Q: What does r2SCAN meta-GGA give for Ba3Pt2Ag3 in No. 63?
A: The interband imaginary permittivity ε″ at 3 eV is 9.2 and the interband imaginary permittivity ε″ at 5 eV is 3.2.

Q: What does r2SCAN meta-GGA give for Dy2Rh3Ge5 in No. 72?
A: The interband imaginary permittivity ε″ at 0.5 eV is 64, the interband imaginary permittivity ε″ at 0.75 eV is 35, the interband imaginary permittivity ε″ at 1 eV is 25, the interband imaginary permittivity ε″ at 1.25 eV is 23, the interband imaginary permittivity ε″ at 1.5 eV is 18 and the interband imaginary permittivity ε″ at 2 eV is 15.

Task: estimate the r2SCAN meta-GGA result for Zr2Zn3Al in No. 69.
Answer: interband imaginary permittivity ε″ at 0.5 eV 32, interband imaginary permittivity ε″ at 0.75 eV 24, interband imaginary permittivity ε″ at 1 eV 26, interband imaginary permittivity ε″ at 1.25 eV 22, interband imaginary permittivity ε″ at 1.5 eV 19 and interband imaginary permittivity ε″ at 2 eV 17

Q: What does r2SCAN meta-GGA give for Li8AuCd3 in No. 8?
A: The interband imaginary permittivity ε″ at 0.5 eV is 62, the interband imaginary permittivity ε″ at 0.75 eV is 37, the interband imaginary permittivity ε″ at 1 eV is 30, the interband imaginary permittivity ε″ at 1.25 eV is 14, the interband imaginary permittivity ε″ at 1.5 eV is 7.7 and the interband imaginary permittivity ε″ at 2 eV is 3.5.

Task: estimate the r2SCAN meta-GGA result for AgHf4S8 in No. 166.
Answer: interband imaginary permittivity ε″ at 3 eV 8.3 and interband imaginary permittivity ε″ at 5 eV 5.0

Q: What does r2SCAN meta-GGA give for Pr2Al3Ge4 in No. 64?
A: The interband imaginary permittivity ε″ at 0.5 eV is 45, the interband imaginary permittivity ε″ at 0.75 eV is 40, the interband imaginary permittivity ε″ at 1 eV is 44, the interband imaginary permittivity ε″ at 1.25 eV is 44, the interband imaginary permittivity ε″ at 1.5 eV is 42 and the interband imaginary permittivity ε″ at 2 eV is 34.

Q: What does r2SCAN meta-GGA give for Sc2ZrCu9 in No. 166?
A: The interband imaginary permittivity ε″ at 3 eV is 10 and the interband imaginary permittivity ε″ at 5 eV is 6.8.

Task: estimate the r2SCAN meta-GGA result for Li6AuSn in R-3m.
Answer: interband imaginary permittivity ε″ at 0.5 eV 42, interband imaginary permittivity ε″ at 0.75 eV 18, interband imaginary permittivity ε″ at 1 eV 13, interband imaginary permittivity ε″ at 1.25 eV 15, interband imaginary permittivity ε″ at 1.5 eV 22 and interband imaginary permittivity ε″ at 2 eV 15